First-principles data

Calculations on Cd2TaPd9 (space group P4/mmm, No. 123) with optPBE-vdW yield a density of states within about 0.4 eV of the Fermi level of 0.699 states/eV per atom.

With r2SCAN, we obtain for a neutral strontium self-interstitial (Sr(i)) in Ba4SrAu2O8 (space group I4/mmm, No. 139) (supercell of 30 atoms) (remark: doubtful) a net spin moment of the cell of 1.93 μB and a largest spin moment on one atom of 0.436 μB.

Calculations on KAuBr3(100) (space group C2/m, No. 12) (d_slab = 21.5 Å) with optB88-vdW yield an ionization energy of 5.73 eV.

Calculations on a neutral As vacancy (site 1 of 2) in Al4NAs3 (space group C2) (48-atom cell) with PBEsol yield a mean outward shift of the defect site's first shell of neighbours of -0.280 Å and a largest shift of a host atom of 0.591 Å.

With PBEsol, we obtain for FeAuZn(101) (space group P4/nmm, No. 129) (d_slab = 11.3 Å) a density of states within about 0.2 eV of the Fermi level of 0.522 states/eV per atom and a largest spin moment on one atom of 2.794 μB.

Calculations on gallium incorporated on the aluminum sublattice (Ga(Al)) in MnAlF5 (space group Cmcm, No. 63) (substitution level 1/6) with HSE06 yield a computed widest gap near the Fermi level of 5.487 eV, a computed gap between filled and empty levels of 5.487 eV, a net spin moment of the cell of 30 μB and a largest spin moment on one atom of 4.407 μB.

With WC, we obtain for SrLaAgSe3 (space group P21/m, No. 11) (remark: doubtful: it includes the strain energy of another functional's geometry) an energy of formation of -1.61 eV/atom.

Calculations on a (001) slab of PtPd3Ag2 (roughly 8 angstroms thick, using the ordered phase's crystallographic axes, outermost silver atoms replaced by cadmium) with PBEsol yield a density of states within about 0.2 eV of the Fermi level of 0.907 states/eV per atom.

With r2SCAN, we obtain for BaCF (space group C2/m) a volume of 21.5 Å³/atom.

With r2SCAN+D3(BJ), we obtain for a neutral vacant aluminum site (Va(Al)) (next to 2 As and 2 Sb) in Ga3Al2As3Sb2 (space group Imm2, No. 44) (30-atom cell, chemical potentials of the pure elements) (remark: doubtful: it includes the strain energy of another functional's geometry) a defect formation energy of 3.17 eV.

Calculations on the (010) surface of GeSi2O6 (space group C2/c) (11.1 Å film) with HISS yield a computed smallest direct gap of 5.169 eV.

Calculations on the (100) surface of Ag2AlBSe4 (space group I-4) (8.6 Å film) with mBEEF yield a computed smallest direct gap of 1.538 eV.

Calculations on titanium incorporated on the niobium sublattice (Ti(Nb)) in LiNbCoAl (space group F-43m, No. 216) (substitution level 1/16) with HSE06 yield a computed widest gap near the Fermi level of 0.955 eV and a computed gap between filled and empty levels of 0.000 eV.

Calculations on PdP2S6 (space group C2, No. 5) with r2SCAN yield a mean electron mass of 0.70 m_e.

With BEEF-vdW, we obtain for Hf4C2SbAs (space group P-6m2, No. 187) a density of states within about 0.4 eV of the Fermi level of 0.427 states/eV per atom.

With HSE06, we obtain for La8As3P3N (space group R-3m, No. 166) a density of states within about 0.4 eV of the Fermi level of 0.489 states/eV per atom.